DFT results

zinc-blende CoN; vdW-DF-cx (remark: doubtful: it includes the strain energy of another functional's geometry); ΔHf: -0.22 eV/atom
B4P3N [Cm]; GFN1-xTB (tight binding); empirical-model Hv: 20.89 GPa; polycrystalline longitudinal elastic wave velocity vl: 11.15 km/s; vt (polycrystal): 6.805 km/s; θD^el: 1024 K
InGa2P3 [P63mc], (10-10) surface, 3.4 Å film; DFT (PBEsol); ionization energy: 5.33 eV
WMoO6 [Amm2], 2D sheet, layer number N = 1; SCAN; theoretical minimum direct energy gap: 1.147 eV
Ta2CuAl [Pmmm]; DFT (PBE); ΔHf: -0.07 eV/atom
(0001)-oriented A-type La2O3 surface, slab thickness = 6.0 Å; r2SCAN meta-GGA; ionization energy: 5.79 eV
Cd8Zn4SeS7Te4 [P1]; PBE+D3; direction-averaged hole mass mh (harmonic mean): 0.289 m₀
(10-11)-oriented hexagonal Na3Sb surface, slab thickness = 8.3 Å; revPBE; E_vac − E_CBM: 2.25 eV [expt.: Na3Sb (P63/mmc): electron affinity = 2.1 eV]
γ-CuI, point defect V_I^0, supercell size: 32 atoms, chemical potential limit: Cu-rich; PET-MAD-S 1.6 (machine-learned potential); ΔEf: 2.00 eV
Cu2STe [P4mm]; DFT-LDA; density of states within about 0.2 eV of the Fermi energy: 0.585 states/eV per atom; Fermi velocity averaged over the Fermi surface: 4.695 10⁵ m/s
(001)-oriented Cd2P3I surface [C2/c], slab thickness = 14.7 Å; DFT (PBEsol); mean nearest-neighbour (NN) spacing: 2.460 Å; separation of the film's two opposite outermost atomic planes: 13.73 Å; minimum atomic pair distance r_min: 2.169 Å
WMoSTe3 [Imm2]; rev-vdW-DF2; atomic volume: 23.6 Å^3/atom
Ga2Al3P2As3 [Imm2], (100) surface, 4.0 Å film; TPSS; E_vac − E_CBM: 3.56 eV
(010)-oriented BiSI surface [Pnma], slab thickness = 4.2 Å; PW91 (remark: doubtful: it includes the strain energy of another functional's geometry); surface energy per unit area: 0.13 J/m2
AgCuS [Cmcm], (100) surface, 7.8 Å film; DFT (PBE); ionization energy: 5.49 eV
NbPS [Immm], point defect P_i^0, relative to the pure elements, supercell of 30 atoms; DFT (PBE); ΔEf: 3.47 eV
(110)-oriented chalcopyrite CuAlTe2 surface, slab thickness = 4.3 Å; PET-OMat-S (machine-learned potential); surface energy per unit area: 0.28 J/m2
VIr3 [I4/mmm], (100) surface, 7.6 Å film; r2SCAN meta-GGA; theoretical E_gap: 0.00 eV
LaPtSb [F-43m], point defect Cd_Sb, 1/8 substitution; DFT (PBEsol); a: 6.771 Å; average bond length at the dopant site (4 nearest neighbors): 3.013 Å; change in average atomic volume: 0.291 %
Ga2TeSe [P63mc], sheet, 3 layers; HSE06@PBE (remark: doubtful); ionization energy: 4.83 eV
Zn5Se4Te [R3m]; PET-OMat-S (machine-learned potential); Hill-averaged shear modulus GH: 26.04 GPa; VRH Young's modulus: 66.98 GPa; VRH Poisson's ratio: 0.286; polycrystalline longitudinal elastic wave velocity vl: 4.105 km/s; vt (polycrystal): 2.246 km/s; θD^el: 255.8 K
ZrSiO4 [Imm2], point defect Sb_Zr, 25% Sb-doped, at a (110) biaxial strain of -1.5% (ordered structure's axes); DFT-LDA; net spin magnetization integrated over the cell: 1 μ_B; max. atomic spin moment ms: 0.448 μ_B
ZnCd3Se2STe [Pm]; Stillinger-Weber (force field); vt (polycrystal): 2.338 km/s; θD^el: 258.3 K
KNa2N9 [C2/m]; PET-OMat-S (machine-learned potential); B0: 22 GPa